{"compound": "the gas-phase reaction MoO2Br2 + SiF(OSiH3)3 → MoO2BrF + SiBr(OSiH3)3", "system": "second reactant: a molecular model of a fluoride; surface modeled: silica", "method": "ωB97M-V//ωB97X-D3(BJ)", "remark": "not checked against measurements", "reaction enthalpy at 298 K [kJ/mol]": 61.0, "Gibbs energy of reaction at 100 °C and 1 bar [kJ/mol]": 55.4, "Gibbs energy of reaction at 200 °C and 1 bar [kJ/mol]": 54.1, "Gibbs energy of reaction at 300 °C and 1 bar [kJ/mol]": 52.7, "Gibbs energy of reaction at 400 °C and 1 bar [kJ/mol]": 51.4}
{"compound": "the gas-phase ion-pair formation e⁻ + CH2CHO → HCO⁺ + CH2⁻ + e⁻", "system": "parent molecule: vinoxy radical", "method": "ωB97M-V//ωB97X-D3(BJ)", "remark": "not checked against measurements", "thermochemical threshold energy at 0 K [eV]": 11.82}
{"compound": "Si", "space_group": "Fd-3m", "system": "Si PKA, PKA coordinated by 4 Si, 144-atom supercell, 0 K, recoil direction [-1 -0.32 -0.49], 54° from the direction to a bonded neighbor, impact parameter 0.6 Å with the Si atom 4.5 Å ahead, single trajectory, PKA energy 15.7 eV", "method": "PBEsol on r2SCAN geometries", "remark": "not checked against measurements", "potential energy over the perfect crystal's (at the trajectory's highest frame) [eV]": 11.66}
{"compound": "gaseous ZrF2(OH)2", "system": "name: difluorodihydroxozirconium", "method": "PBE0-D3(BJ)//ωB97X-D3(BJ)", "remark": "not checked against measurements; the ion is at best metastable; a dipole-bound anion wouldn't show in this basis", "adiabatic electron affinity [eV]": -0.08}